First-principles data

## C12H8Br2AuN4 (P-1), pressurized to 2.5 GPa
r2SCAN+D3(BJ) results
longest distance from H to its first shell of neighbours: 1.083 Å
change in volume: -11.57 %

## LaCoH5 (Immm)
r2SCAN meta-GGA results
longest distance from H to its first shell of neighbours: 1.907 Å

## C20H17N3O3 (P1), pressurized to 0.5 GPa
rVV10 results
longest distance from H to its first shell of neighbours: 1.101 Å
change in volume: -3.338 %

## C6H8Al2O4 (P-1)
rVV10 results
longest distance from H to its first shell of neighbours: 1.097 Å

## C6H3Cl3 (C2/c), pressurized to 3 GPa
HSE06+D3 results
longest distance from H to its first shell of neighbours: 1.080 Å
change in volume: -18.03 %

## C14H12O8S4 (P-1), ε_[100] = +3.6%, uniaxial
r2SCAN+D3(BJ) results
longest distance from H to its first shell of neighbours: 1.090 Å
mean transverse strain: -1.309 %

## C7H5Br2NO2 (P-1), ε_[001] = -3%, uniaxial
r2SCAN+D3(BJ) results
longest distance from H to its first shell of neighbours: 1.088 Å

## C30H12O4 (P-1), pressurized to 6 GPa
HSE06+D3 results
longest distance from H to its first shell of neighbours: 1.080 Å
change in volume: -19.10 %

## C8H18N2O4 (C2/m), pressurized to 3 GPa
r2SCAN+D3(BJ) results
longest distance from H to its first shell of neighbours: 1.090 Å
change in volume: -12.33 %

## C6H10Cl4N4Sn (P-1), pressurized to 1 GPa
HSE06+D3 results
longest distance from H to its first shell of neighbours: 1.078 Å
change in volume: -8.441 %

## C16H8F6O6S2 (P-1)
HSE06+D3 results
longest distance from H to its first shell of neighbours: 1.081 Å

## C8H10N2O6 (P1)
r2SCAN+D3(BJ) results
longest distance from H to its first shell of neighbours: 1.097 Å

## Sn2H2Cl4 (P21/c), at 0.5 GPa
r2SCAN+rVV10 results
longest distance from H to its first shell of neighbours: 1.697 Å
change in volume: -4.381 %

## C2H8N4O3 (P21/c), pressurized to 1 GPa
r2SCAN+D3(BJ) results
longest distance from H to its first shell of neighbours: 1.031 Å
change in volume: -4.622 %

## C14H12Cl6Si2 (P-1), pressurized to 0.5 GPa
HSE06+D3 results
longest distance from H to its first shell of neighbours: 1.096 Å
change in volume: -4.747 %

## C22H4F8O2 (P-1), at 6 GPa
r2SCAN+D3(BJ) results
longest distance from H to its first shell of neighbours: 1.079 Å
change in volume: -17.35 %

## C4H7BrINTe2 (Cc), ε_[001] = +1%, uniaxial
HSE06 hybrid DFT results
longest distance from H to its first shell of neighbours: 1.095 Å
mean transverse strain: -0.118 %

## C16H8N2 (P-1), pressurized to 2 GPa
r2SCAN+D3(BJ) results
longest distance from H to its first shell of neighbours: 1.081 Å
change in volume: -10.33 %

## C8H6N2O2Te4 (P-1), at 4 GPa
r2SCAN+D3(BJ) results
longest distance from H to its first shell of neighbours: 1.091 Å
change in volume: -17.84 %

## C10H12N2O8S2 (P-1)
r2SCAN+D3(BJ) results
longest distance from H to its first shell of neighbours: 1.081 Å

## C6H11AuCl2S3 (P212121)
HSE06+D3 results
longest distance from H to its first shell of neighbours: 1.095 Å

## C4H6N4O3S2 (P-1), pressurized to 1 GPa
HSE06+D3 results
longest distance from H to its first shell of neighbours: 1.093 Å
change in volume: -5.756 %

## C6H10N2O4 (Ibam), pressurized to 3 GPa
r2SCAN+D3(BJ) results
longest distance from H to its first shell of neighbours: 1.080 Å
change in volume: -7.974 %

## C3H3N3S3 (P-1)
r2SCAN+D3(BJ) results
longest distance from H to its first shell of neighbours: 1.029 Å